Simulation summary

layered hexagonal (held flat) AlN with Ca on 16.7% of the cation sites and Zr on 16.7% of the cation sites, clamped to the wurtzite phase's (0001) plane at 0% biaxial strain, one quasi-random Al32Ca8Zr8N48 cell by HSE06 on r2SCAN+rVV10 geometries (remark: this method missed its lab check) => calculated bandgap (counting any defect levels) 1.7 eV
perovskite cell of 8 SrTiO₃ units with 4 of its strontium atoms replaced by barium, one quasi-random cell, (111) film clamped to the lattice of SrRuO3, space group Cc by DFT-PBEsol (remark: not checked against measurements; for one orientation of the dopants) => calculated bandgap 2.0 eV